DFT results

Mg4As3P5 [P1] by DFT (PBEsol) -> volume per atom 24.4 Å³ per atom
anti-ThCr2Si2-type La2BiO2, Sn_Bi defect, 1 in every 5 substituted by DFT (PBEsol) -> energy of substitution 0.64 eV
YTi2Co3(110) slab [P4/mmm], 10.5 Å thick film by r2SCAN+rVV10 -> density of states within about 0.2 eV of the Fermi energy 0.886 states/eV per atom
Sr3ScIn12 [P4/mmm], Pb_In defect (site 3 of 5), 1 in every 24 substituted by r2SCAN meta-GGA (remark: doubtful: it includes the strain energy of another functional's geometry) -> energy of substitution -0.06 eV
Ag2SeO3 [P2_1/c], Ga_Se defect, 1 in every 8 substituted by r2SCAN+rVV10 (remark: doubtful: it includes the strain energy of another functional's geometry) -> energy of substitution -0.37 eV
In3Ga2P4Sb [R3m] by r2SCAN meta-GGA -> a-axis length 4.131 Å, lattice parameter c 51.18 Å, theoretical density 4.804 g/cc, average nearest-neighbor distance 2.481 Å, minimum nearest-neighbour distance 2.371 Å
HfTiNi2, (11-20) film, about 8 Å thick (on the ordered crystal's own axes) by optB88-vdW -> work function 3.93 eV
Ga2AlP2Sb(010) slab [Imm2], 12.0 Å thick film by HSE06 hybrid DFT -> calculated E_g^dir 1.446 eV
GeBiTe3 [P-31m], 2D slab, 2-layer stack by r2SCAN+D3(BJ) -> average nearest-neighbor distance 2.667 Å, thickness between the outermost atoms 11.34 Å, mean interlayer spacing ⟨d⟩ 7.312 Å
Pd3Au4Bi [I4/mmm] by r2SCAN+SOC -> density of states within about 0.4 eV of the Fermi energy 0.442 states/eV per atom
MnIr3(11-20) slab [P-6m2], 6.7 Å thick film by DFT-LDA (remark: doubtful) -> density of states within about 0.2 eV of the Fermi energy 1.375 states/eV per atom, spin polarisation near the Fermi level 17.25 %, highest spin moment of any atom 3.496 μ_B
TlI3 [Pnma], (010) surface, 12.4 Å film by HSE12s (remark: doubtful: it includes the strain energy of another functional's geometry) -> surface energy per unit area 0.03 J/m^2
WPt3Ni [C2/c] by HISS -> calculated bandgap energy 0.00 eV
BaInP(100) slab [P4/nmm], 11.3 Å thick film by GAM (remark: doubtful: it includes the strain energy of another functional's geometry) -> surface energy per unit area 0.55 J/m^2
Sc2GeN [P63/mmc] by PET-OMat-S (machine-learned potential) -> volume per atom 15.6 Å³ per atom
Sr4As3PF4 [Cm] by r2SCAN meta-GGA -> volume per atom 20.4 Å³ per atom
V2TaMoS8 [Pmm2], I_S defect (site 4 of 4), 1 in every 16 substituted by r2SCAN+D3(BJ) -> a-axis length 3.238 Å, cell length b 12.35 Å, lattice parameter c 5.612 Å, ⟨d_NN⟩ (dopant site, 3-fold coordination) 2.727 Å, change in cell volume per atom 3.560 %
MgZnVO4 [Imma] by r2SCAN meta-GGA -> theoretical density 4.661 g/cc, average nearest-neighbor distance 1.888 Å, a-axis length 5.967 Å, cell length b 6.031 Å, lattice parameter c 8.103 Å, average distance between Mg and its 6 nearest neighbours 2.078 Å
RaSrCdSb2 [Cmc21], (110) surface, 9.4 Å film by r2SCAN meta-GGA -> surface energy per unit area 0.70 J/m^2
K4AuCuAs2 [C2/m], neutral Cu_i defect, 32-atom supercell, referenced to the pure elements by rev-vdW-DF2 (remark: doubtful: it includes the strain energy of another functional's geometry) -> ΔE_f 1.97 eV
SrCaGe [P31m], La_Sr defect, 1 in every 9 substituted by DFT (PBEsol) -> energy of substitution 0.16 eV
V [Im-3m], Pb_V defect, 1 in every 54 substituted by r2SCAN meta-GGA -> a-axis length 2.997 Å, ⟨d_NN⟩ (dopant site, 8-fold coordination) 2.787 Å, change in cell volume per atom 1.591 %
NiRe2O8 [P-3m1], 2D slab, 1L by vdW-DF2 -> hole effective mass m_h* harmonically averaged over directions 2.496 m0, highest spin moment of any atom 1.620 μ_B
V3Cr [P4/mmm], Mn substituting for Cr, 1 in 8 by HISS -> density of states within about 0.4 eV of the Fermi energy 0.813 states/eV per atom